crystal	symmetry	case	functional	remark	result
clean InP(111)A-2×2	-	reaction CBr4(g) → CBr3* + Br* (dissociative adsorption; CBr3 goes to the P atom and Br to the In atom) at two bonded surface atoms (bare In and bare P), 1.80 nm² cell	r2SCAN+rVV10	this method missed its lab check on barriers; a spin crossing wasn't calculated	activation barrier (from the adsorbed state) 0.29 eV; transition-state energy (relative to the separated reactants) -0.32 eV; reverse barrier 1.03 eV; overall barrier (largest rise from any state to a later one) 0.29 eV
cubic Y2O3	-	point defect Sb_Y, most stable geometry for each charge state	HSE06	not checked against measurements	lowest principal value of the elastic dipole (positive if it expands the crystal) (charge +2, Fermi level at the valence band top) -9.4 eV; middle principal value of the elastic dipole (positive if it expands the crystal) (charge +2, Fermi level at the valence band top) -9.4 eV; highest principal value of the elastic dipole (positive if it expands the crystal) (charge +2, Fermi level at the valence band top) -6.1 eV
Ru2Al3	I4/mmm	dissolved In, rich limits set by the pure elements or spontaneous vacancies, ignoring other compounds	optB86b-vdW on r2SCAN geometries	the same calculation in r2SCAN missed its lab check; this route is in doubt	equilibrium activation energy of diffusion by Ru vacancies, from its most stable site (Ru-rich) 7.23 eV; equilibrium activation energy of diffusion by Al vacancies, from its most stable site (Ru-rich) 2.93 eV; equilibrium activation energy of diffusion by Ru vacancies, from its most stable site (Al-rich) 3.59 eV; equilibrium activation energy of diffusion by Al vacancies, from its most stable site (Al-rich) 4.87 eV
niobium interstitial in amorphous Ru72B28	-	largest interstitial voids as initial sites, relaxed, arithmetic mean over sites	RPBE on r2SCAN geometries	not checked against measurements; a learned potential made the glass; other atoms move most in some hops	solution energy at the easiest hop's saddle (against bulk Nb) 1.96 eV
step HCOOH* → HCO* + OH* on the (0001) surface of ruthenium precovered with 1.3 (Cp) per nm²	-	surface cell area 1.59 nm²	RPBE//rev-vdW-DF2	any barrier to entering the layer is left out	energy of the transition state relative to the gas-phase reactant 0.44 eV
zinc-blende aluminium phosphide	F-43m	substitutional Bi impurity at the Al site	r2SCAN with HSE06 band edges	such peaks were too low in GaN	emission peak if radiative (hole capture at charge 0) 1.14 eV
amorphous oxide of In and Zn in the atomic ratio 1:5	-	O atom (bonded to 4 Zn; 3.71 Å from the defect) at interstitial H (charge -1; as a hydroxyl; nearest metals Zn at 2.2 Å, Zn at 2.3 Å, Zn at 2.4 Å, Zn at 2.4 Å and Zn at 2.5 Å)	LAK on r2SCAN geometries	such values missed their lab check; a learned potential made the glass; metals trap two of the electrons, and in HSE06 such forms are almost never as stable as charge +1; includes a lasting rearrangement of the glass	quadrupole coupling C_Q of ¹⁷O 1.78 MHz
an extra La atom in amorphous La2Si2O7	-	charge +1, Fermi level at mid-gap, mean over cells' lowest sites	DD-PBE0 on r2SCAN geometries	not checked against measurements; a learned potential made the glass	solution energy (against a free La atom) -6.19 eV
amorphous oxide of Ga and Zn in the atomic ratio 1:1	-	O atom (neighbours Zn at 1.88 Å (which has 4 O), Zn at 1.96 Å (4 O), Zn at 1.97 Å (4 O), Zn at 2.04 Å (3 O); 3.03 Å from the defect) at interstitial H (charge -1; as H on metal; nearest metals Zn at 1.6 Å, Ga at 2.1 Å, Ga at 2.4 Å, Zn at 3.0 Å and Zn at 3.1 Å)	LAK on r2SCAN geometries	such values missed their lab check; a learned potential made the glass; usually not the lowest form at this charge	quadrupole coupling C_Q of ¹⁷O -1.75 MHz; field-gradient asymmetry η 0.53
C on O's site with added H near the interface of amorphous HfO2 on amorphous InGaZnO4	-	6.7 Å into the amorphous InGaZnO4 from interface 1	HISS	one site in one model; a metastable level in HSE06; the same calculation in HSE06 missed its lab check	transition level above valence band of amorphous InGaZnO4 (0/-1) 2.50 eV
interstitial hydrogen in amorphous indium antimony oxide (In:Sb = 5:1)	-	-	r2SCAN	a learned potential made the glass; not checked against measurements; some of its traps are shallow in r2SCAN, and may ionise in a larger cell	standard deviation over sites of the energy as a hydroxyl beside two trapped electrons less that as a hydride (charge -1) 0.26 eV
interstitial O at the (11-21)[1-100] symmetric tilt grain boundary in hcp Ti	-	0 K tensile test normal to the grain boundary with no lateral cell relaxation, one O atom for every 0.25 nm² of boundary, 36-site bicrystal model measuring 5.1 Å in its narrowest direction with a boundary every 13 Å	RPBE	not checked against measurements; a lower structure of the boundary may exist; the cell's two boundaries interact; the boundary hardly binds this guest, so it's unlikely to reach this coverage; the boundary with O gave way in part first, so it may depend much on the loading steps; too small to tell from the scatter between runs	change in the ideal tensile strength from the clean boundary's -4.0 %
reaction IrCp(CO)2* → Ir(CO)2* + (Cp)* on Ir(211) precovered with 7.7 O per nm²	-	surface cell area 1.82 nm²	optB88-vdW//rev-vdW-DF2	the same calculation in rev-vdW-DF2 missed its lab check on clean surfaces' barriers; the barrier may be too high, as the path starts above the reactants' lowest state; no saddle was found on the path	energy of the proposed path's top relative to the gas-phase reactant -1.69 eV
SiH3N(CH3)2(a) → N(CH3)2(a) + SiH3(a) on Si-terminated Mo3Si(110) with 3.7 adsorbed PF3 per nm²	-	surface cell area 1.35 nm²	rev-vdW-DF2	-	N-Si distance in the transition state (breaking bond) 3.12 Å; magnitude of the transition state's imaginary frequency (rigid slab) 130 cm-1; net Bader charge on the adsorbate in the transition state -0.65 e; zero-point correction to the forward barrier -0.07 eV
bare (111)-oriented copper surface	-	surface Cu atom (bonded to 9 Cu, and to C of the adsorbate; 0.1 Å above the adsorbate-free surface's top heavy atom) beside intact adsorbed (1,3-cyclohexadiene)(methylcyclopentadienyl)iridium, adsorbed at a surface density of 0.67 × 10¹⁴ per cm²	PBEsol ΔSCF on r2SCAN+rVV10 geometries	its lab check passed, but had no case like this; partly dissociated, with a bond stretched by over 18%	core-level Cu 2p3/2 binding energy (from the Fermi level, calibrated to one measured line) 932.67 eV; core-level Cu 2p3/2 binding-energy shift (relative to the substrate's own line) -0.14 eV
H interstitial near the interface of SiO2 on Si(001) at +1.5% biaxial strain	-	1.2 Å deep in the amorphous SiO2 measured from interface #1, number of bonds: 1 to Si for charge +1 e, 1 to H for charge -1 e	HISS	one site in one model; one charge is only metastable; includes a wider rearrangement of the stack; its rebonding leaves an atom further out short of a bond; the H stays a proton, with its electrons on the stack's own atoms; the same calculation in HSE06 missed its lab check	transition level above valence band of Si (+1/0) 1.49 eV
sphalerite (ZnS)	-	Co_i diffusion, path: the lowest for long-range travel, charge +1	r2SCAN	not checked against measurements	migration barrier at a hydrostatic volume change of -1.5% 0.637 eV; migration barrier at a hydrostatic volume change of +1.5% 0.542 eV; migration barrier at -2% biaxial strain in the (001) plane in the most favourable orientation 0.634 eV; migration barrier at +2% biaxial strain in the (001) plane in the most favourable orientation 0.522 eV; migration barrier at -1% strain under uniaxial stress along [110] in the most favourable orientation 0.594 eV; migration barrier at +1% strain under uniaxial stress along [110] in the most favourable orientation 0.562 eV
Ge	Fd-3m, #227	ordered alloy formed by replacing 1 out of every 16 Ge atoms with Bi, neutral Ge15Bi supercell, space group F-43m, uniaxial tension along [111], all other stress components relaxed	PBEsol	not checked against measurements; earlier instabilities weren't tested	ideal tensile strength (first peak of the true stress) 10.9 GPa; engineering tensile strain at the peak stress 17.5 %; change in the ideal tensile strength from the pure host's -19.9 %
gaseous ZnEt	-	name: ethylzinc	binary-encounter-Bethe (BEB) theory on G0W0 levels//ωB97X-D3(BJ)	not checked against measurements	total electron-impact ionization cross section at 50 eV 9.32 Å²; total electron-impact ionization cross section at 70 eV 9.77 Å²; total electron-impact ionization cross section at 100 eV 9.54 Å²; total electron-impact ionization cross section at 200 eV 7.84 Å²; total electron-impact ionization cross section at 500 eV 4.93 Å²; total electron-impact ionization cross section at 1000 eV 3.13 Å²
transition state of the gas-phase abstraction Pt(CH3)2(cod) + O → Pt(CH2)(CH3)(cod) + OH	-	triplet path; cod: 1,5-cyclooctadiene	ωB97X-D3(BJ)	-	C-H distance (breaking bond) 1.29 Å; C-H Mayer bond order (breaking bond) 0.56; O-H distance (forming bond) 1.25 Å; O-H Mayer bond order (forming bond) 0.43
Mn impurity at the coincidence-matched Ru(0001)/Ta(110) (bcc) heterointerface	-	1 solute per 0.76 nm², 6:5 surface unit cell match, twist angle 19.5°, Ta strain 0.2% and -1.8%	r2SCAN	this method missed its lab check; an idealized interface, with no sites tried inside the Ta; the conductor would break within itself first	Rice-Wang change in the work of separation per solute atom (negative if embrittling) (solute on the Ta fracture surface) 0.19 eV; change in the work of separation per area (solute on the Ta fracture surface) 0.04 J/m²
antiparallel bilayer of GaSe-type AlSe on SnS2 with its upper layer shifted 5/6 of the cell's long diagonal from AbC CbbC stacking	-	notation read upward, anions as capital letters, coherently strained to a shared lattice, AbC-AccA at 1/3	r2SCAN+rVV10	not checked against measurements	energy relative to AbC AccA stacking 44.28 meV per unit cell; interlayer spacing between the facing atomic planes 3.600 Å; electrostatic potential step (vacuum above minus below) 33.4 mV
non-crystalline La2Hf2O7	-	reaction La-O + NH3 → La-NH2 + H-O of one molecule with one La-O bond, attack at La in 8-fold O coordination, breaking a typical 2.55 Å bond to O, which has 1 Hf and 3 La nearest neighbors and bond angles of 101°, 111° and 115° with that bond	PBE0-D3(BJ) on r2SCAN+rVV10 geometries	not checked against measurements; a learned potential made the glass; other bonds change too; the search is unsure in glasses with a metal; includes a lasting rearrangement of the glass	energy of the molecule beside the bond before it reacts (relative to the free gas and the empty glass) 1.38 eV
pristine NiSi(010) in the Pnma setting with b as the smallest lattice parameter	-	Ru atom (bonded to H and 6 C, and to 2 Si and Ni of the surface) of intact adsorbed Ru(EtCp)2, adsorbed at a surface density of 0.44 × 10¹⁴ per cm²	RPBE ΔSCF on r2SCAN+rVV10 geometries	not checked against measurements; the thin slab distorts; the surface is metastable, as it has a lower form; partly dissociated, with a bond stretched by over 18%; less sure for a transition metal in a compound	core-level Ru 3d5/2 binding-energy shift (relative to Ru bonded to 10 C in gaseous Ru(EtCp)2, after adding the adsorbate-free surface's work function) -0.82 eV
α-Al2O3	R-3c	C on Al's site next to Ca on Al's site, in its lowest form at each charge	DD-r2SCAN	not checked against measurements	transition level above valence band (0/-1) 6.19 eV; pressure coefficient of the transition level's height above the valence band (0/-1) 8 meV/GPa; pressure coefficient of the transition level's depth below the conduction band (0/-1) 42 meV/GPa
aqueous conversion of [Mn(C6H5O2)(H2O)4]⁺ (octahedral, sextet, ligand bound by 1 phenolic O and 1 phenolic OH, protonated at coordinated phenolic O) to [Mn(C6H5O2)(H2O)5]⁺ (octahedral, sextet, ligand bound by 1 phenolic O, protonated at phenolic O)	-	balanced by liquid water; ligand, in any protonation state: catecholate	ωB97M-V/SMD//B3LYP-D4 with 12 explicit outer waters and a learned potential's vibrations	not checked against measurements; unsure by about 10 kJ/mol	standard Gibbs energy change at 25 °C 16.0 kJ/mol
reaction Co(iPr-dad)2(g) + 2/3 Si3H8(g) → CoSi2(s) + 4 CH3CCH(g) + 4 HCN(g) + 26/3 H2(g)	-	iPr-dad: 1,4-diisopropyl-1,4-diazabutadiene	rev-vdW-DF2	this method missed its lab check, putting depositions too far uphill	electronic reaction energy 14.26 eV; reaction free energy with each gas at 1 bar (200 °C) 1.77 eV; reaction free energy with each gas at 1 bar (300 °C) -0.39 eV; reaction free energy with each gas at 1 bar (400 °C) -2.57 eV
surface step CCCCC* → CCC* + C2* on aluminum/copper-terminated θ-CuAl2(101)	-	-	rev-vdW-DF2	this method missed its lab check; the surface itself rearranges	activation barrier from the adsorbed reactant 1.63 eV
adsorbate-free GaSb(110)	-	etch step (*Sb)2(*SbH)GaBr → the surface without it + GaBr(g) (GaBr leaving; once the site has reacted with 1 HBr), 1.58 nm² surface cell	rev-vdW-DF2//r2SCAN+rVV10	not checked against measurements; it's only for a move to another site	reaction energy (to the adsorbed products, before desorption) 0.70 eV
amorphous mixed oxide of indium, gallium and zinc in the atomic proportions 3:1:1	-	O atom (bonded to 3 In and 1 Zn; 2.63 Å from the defect) at an O vacancy holding two H (charge +2; as one H on metal and a hydroxyl; the missing O was bonded to 4 In; nearest metals In at 2.1 Å, In at 2.5 Å, In at 2.6 Å, In at 3.1 Å and In at 3.7 Å)	r2SCAN	such values missed their lab check; a learned potential made the glass	quadrupole coupling C_Q of ¹⁷O 2.41 MHz; field-gradient asymmetry η 0.62
orthorhombic TiSi	Pnma, #62	point defect Al_Ti, chemical potentials bounded by the elemental phases or spontaneous vacancy formation, competing compounds not considered	PBEsol on r2SCAN geometries	not checked against measurements	solution energy (Ti-rich, Al from bulk Al) 2.76 eV; solution energy (Si-rich, Al from bulk Al) 1.05 eV
tetragonal-phase HfO2 (P42/nmc) with substitutional nitrogen on 3.12% of the anion sublattice and 1.56% of oxygen sites left empty as compensating vacancies	-	lattice-matched to the (001) plane of the polar phase at -2% biaxial strain, in its own lowest-energy orientation, Hf32O61N2 supercell	PBEsol	not checked against measurements; the tetragonal cell is distorted, and is tetragonal only on average	shortest edge of the pseudocubic cell 4.919 Å; middle edge of the pseudocubic cell 5.120 Å; longest edge of the pseudocubic cell 5.181 Å